First-principles data

Crystal, Case, Functional, Remark, "Binding energy of H (positive for bound) referenced to the H interstitial 7.0 Å deep in 4H-SiC, EF at the conduction-band minimum of 4H-SiC [eV]"
C vacancy with added H near the interface of SiO2 on the polar faces of 4H-SiC, "d = 3.8 Å into 4H-SiC, interface 1: SiO2/Si-face 4H-SiC(0001)", DFT-HSE06, one site in one model; the passivant doesn't stay bonded at the defect; not checked against measurements, 0.99